| Crystal | Symmetry | Case | Functional | Remark | Result |
|---|---|---|---|---|---|
| Sn-alloyed polar Pca2₁ Hf₀.₅Zr₀.₅O₂ with Sn on 6.25% of cation sites | - | epitaxial constraint: polar phase (111), biaxial strain 0%, orientation of lowest energy for this phase, 1 SQS, Hf₁₅Zr₁₅Sn₂O₆₄ | r²SCAN+rVV10 | - | average effective coordination number of Sn 6.5; mean bond length around Sn 2.114 Å; average effective coordination number of Hf 6.8; mean bond length around Hf 2.132 Å; average effective coordination number of Zr 6.8; mean bond length around Zr 2.145 Å |
| elemental rhodium | #225 | triangular Rh_6 adatom clusters on the (111) surface, 6×6 cell, unreconstructed, 1 ML high in bulk stacking, all A-step edges (square microfacets) vs. all B-step edges (triangular microfacets) | r²SCAN+rVV10 on rescaled PBEsol geometries | not checked against measurements; run without spin, though the metal is nearly magnetic; includes the corners and the periodic images | relative energy of the island with A-type edges with respect to the one with B-type edges 312 meV; energy difference between A-step and B-step islands (EA − E_B) per atomic spacing of perimeter 30.0 meV |
| vacant O site near the boundary between non-crystalline HfO₂ and non-crystalline Al₂O₃ | - | 1.9 Å from interface 1 in a-Al₂O₃, coordinated by 3 Al | HSE06 | one site in one model; not converged with the cell's size; a lower structure may be missing; this method missed its lab check | Et − Ev (+2/0), a-HfO₂ 3.89 eV; EC − Et (+2/0, a-HfO₂) 1.67 eV; Et − Ev (+2/0), a-Al₂O₃ 3.96 eV; EC − Et (+2/0, a-Al₂O₃) 1.47 eV |
| a single Ag adatom at a close-packed step of Au(100) | - | - | transition-state theory on RPBE with r²SCAN+rVV10's prefactor | the same calculation in r2SCAN+rVV10 missed its lab check on barriers | rate constant k(25 °C) per path for descent of the step by hopping 7400 s⁻¹; rate constant k(100 °C) per path for descent of the step by hopping 390000 s⁻¹; rate constant k(250 °C) per path for descent of the step by hopping 3.6e+07 s⁻¹; rate constant k(400 °C) per path for descent of the step by hopping 4.4e+08 s⁻¹ |
| H-covered Ge(111) | - | reaction GeCl2(g) + H* → GeHCl2* (insertion in a surface bond) at a surface Ge atom, A = 1.25 nm² per surface cell | r²SCAN+rVV10 | - | zero-point energy correction to the activation energy from the adsorbed state -0.01 eV; ZPE contribution to the saddle-point energy relative to the separated reactants -0.01 eV; zero-point energy correction to the adsorption energy before reaction 0.00 eV; ΔZPE of reaction (separated reactants → product) 0.05 eV |
| bare CoSi2(111), ending in a Si-Co-Si trilayer | - | ordered monolayer of the amine C18H39N (R-NH2 → RNH2*, R = octadecyl), 4.1 molecules per nm², 2 per cell | BEEF-vdW on rev-vdW-DF2 geometries | not checked against measurements | bare-substrate work function 5.37 eV |
| reaction NiCp2(g) + H2(g) → Ni(s) + 2 CpH(g) | - | - | ωB97M(2) with measured sublimation enthalpies | the same calculation in ωB97M-V missed its lab check | reaction enthalpy at 298 K 0.18 eV |
| reaction Mo((CH3)3CN)2(N(CH3)2)* → Mo((CH3)3CN)2* + N(CH3)2* on Si-terminated Mo5Si3(110) | - | - | r²SCAN+rVV10//rev-vdW-DF2 | this method puts whole depositions too far uphill | reaction energy E_rxn, non-interacting separate adsorbates -1.51 eV |
| dititanium nitride | #136 | interstitial Ar atom (Arᵢ), lowest-energy site, relative to Ar gas | PBEsol on rescaled r²SCAN geometries | not checked against measurements | E_sol (no ZPE) 7.66 eV; heat of solution with the ZPE correction calculated in r2SCAN 7.72 eV |
| α-aluminum(III) oxide | - | C substitutional on Al paired with a Ca substitutional on Al (C_Al–Ca_Al), charge -3, spin 1/2, about C1 symmetry, nucleus: Al with 6 O at 1.81 to 2.04 Å, 2.78 Å from the atom with the most spin | HSE06 | the isotropic part lacks core polarization | smallest-magnitude principal value of the ²⁷Al hyperfine tensor 36.9 MHz; intermediate-magnitude principal value of the ²⁷Al hyperfine tensor 37.5 MHz; principal ²⁷Al hyperfine coupling of largest magnitude 45.9 MHz |
| freestanding (110)-oriented tetragonal ZrO₂ (P42/nmc) thin film with a thickness of 6 cation layers | - | orientation given for a 3.6 × 3.6 × 5.2 Å bulk cell, 1 × 2 nitrogen atoms replacing 1 × 3 oxygen atoms per 26 Å² cell on each face | PBEsol on r²SCAN+rVV10 geometries | not checked against measurements; the bare film is only metastable; it may have no barrier to the lower form; only metastable | oxygen-to-nitrogen exchange reaction energy of the bare film with NH₃, evolving H₂O, per 3 O replaced by 2 N (negative when favoured) 4.344 eV |
| titanium disilicide | #63 | Ru substitutional on Si (Ru_Si), energetically preferred site among the inequivalent ones | r²SCAN | - | partial charge on ruthenium from Bader analysis -1.00 e; local magnetic moment on Ru 0 μB; Ω_rel 2.6 Å3; d_min(Ru-Si) 2.47 Å; d_min(Ru-Ti) 2.59 Å |
| the reaction IrCp(CO)2* → Ir(CO)2* + (Cp)* on Ir(211) precovered with 1.6 (Cp) per nm² | - | 1.82 nm² cell | RPBE//rev-vdW-DF2 | no saddle, and the path may rise further | maximum energy along the proposed reaction path, relative to the adsorbed reactant 0.13 eV; apparent barrier along the proposed path, referenced to the gas-phase reactant -1.99 eV |
| zinc-blende GaAs | F-43m | Pd on Ga's site, charge 0, spin 3/2, about Td symmetry | PBEsol on HSE06 geometries | the ground state is unsure | total spin-up minus spin-down population of the As atoms 1.75 electrons; total spin-up minus spin-down population of the Ga atoms 0.51 electrons; total spin-up minus spin-down population of the Pd atoms 0.74 electrons |
| a shorted capacitor of wurtzite Ga0.67Sc0.33N (0001) between Al-ended RuAl(001) electrodes | - | 8 cation planes thick, ordered alloy with zigzag chains of the rarer cation, CsCl-type RuAl strained to fit the film, abrupt single-domain model | HSE06 band edges on the r²SCAN+rVV10 line-up | this method missed its lab check | n-type SBH (polarization away from the interface) 1.56 eV; electron Schottky barrier height with polarization pointing toward the interface 1.34 eV; EF − EV at the interface that the polarisation points away from 2.76 eV; depth of the valence-band maximum below the electrode Fermi level (P toward the interface) 2.98 eV |
| antipolar orthorhombic (Pbca) HfO2 with Sc on 12.5% of the cation sites and compensating vacancies on 3.12% of the O sites | - | clamped to the polar phase's (001) plane at 0% biaxial strain, in its own lowest orientation, one quasi-random Hf28Sc4O62 cell | PBEsol | not checked against measurements | energy relative to the polar orthorhombic Pca2_1 film -5.3 meV per formula unit |